Zr2Ge3(112) surface (space group #59) by r2SCAN → specific surface energy 1.15 J m⁻²